* amorphous InGaZnO4, Zn atom (neighbours O at 1.87 and 1.95 Å; H at 1.96 Å; nearest metal Ga at 2.54 Å; 1.85 Å from the defect) at an O vacancy holding one H (charge 0; as H on metal; the missing O was bonded to 1 Ga and 2 Zn; nearest metals Zn at 1.9 Å, Ga at 1.9 Å, Zn at 2.2 Å, Ga at 2.8 Å and Zn at 2.9 Å): DFT (r2SCAN) (remark: not checked against measurements; a learned potential made the glass; the structure isn't a minimum in HSE06; the isotropic part lacks core polarization; this form is never the stable one in HSE06) isotropic ⁶⁷Zn hyperfine coupling 308 MHz, principal ⁶⁷Zn hyperfine value (smallest in size) 293 MHz, principal ⁶⁷Zn hyperfine value (middle in size) 298 MHz, principal ⁶⁷Zn hyperfine value (largest in size) 334 MHz
* amorphous Ga-Zn mixed oxide with a molar Ga-to-Zn ratio of 1:5, Zn atom (neighbours O at 1.92, 1.98 and 1.99 Å; nearest metal Zn at 2.70 Å; 1.83 Å from the defect) at an O vacancy (charge +1; the missing O was bonded to 1 Ga and 2 Zn; nearest metals Ga at 1.8 Å, Zn at 1.8 Å, Zn at 1.8 Å, Zn at 3.1 Å and Zn at 3.4 Å): HSE06 on r2SCAN geometries (remark: not checked against measurements; a learned potential made the glass; the isotropic part lacks core polarization; this form is never the stable one in HSE06) isotropic ⁶⁷Zn hyperfine coupling 50.8 MHz, principal ⁶⁷Zn hyperfine value (smallest in size) 45.4 MHz, principal ⁶⁷Zn hyperfine value (middle in size) 51.0 MHz, principal ⁶⁷Zn hyperfine value (largest in size) 55.9 MHz